AlH2Cl(a) → AlHCl(a) + H(a) on the Ru(0001) facet by optB88-vdW//rev-vdW-DF2 (remark: the same calculation in rev-vdW-DF2 missed its lab check) → Ea from the adsorbed reactant 0.08 eV, ETS − E(gas-phase reactant) -3.36 eV
the reaction SiFN(CH3)2* → N(CH3)2* + SiF* on Si-terminated Mo3Si(110) by rev-vdW-DF2 (remark: this method missed its lab check) → Ea from the adsorbed reactant 0.77 eV
splitting of CH3CH* into co-products CH3* and CH* on the (321) face of molybdenum by r2SCAN+rVV10//rev-vdW-DF2 (remark: the same calculation in rev-vdW-DF2 missed its lab check) → Ea from the adsorbed reactant 0.82 eV
NH2NH* dissociation to NH2* + NH* on β-Mo2N(001) (Mo/N termination) by optB88-vdW//rev-vdW-DF2 (remark: the same calculation in rev-vdW-DF2 missed its lab check) → Ea from the adsorbed reactant 0.54 eV